{"compound": "Si dangling bond (backed by two Si and one O) with added SH near the interface of HfO2/SiO2 on Si(001)", "system": "0.5 Å deep in Si, interface 4, bottom Si(001)/SiO2 interface", "method": "r²SCAN", "remark": "one site in one model; the site was built around H, so may be tight; a lower structure may be missing; its depth differs with its charge; not checked against measurements", "SH binding energy (positive = bound) vs. the free radical, charge state 0 before and after [eV]": 3.56, "binding energy of SH (positive for bound) referenced to the free SH radical, EF at the valence-band maximum of Si [eV]": 3.56, "E_bind (gas-phase SH radical reference, >0 = bound), EF at midgap of Si [eV]": 3.56, "Eb (>0 bound, free SH radical reference) with EF at the CBM of Si [eV]": 3.56}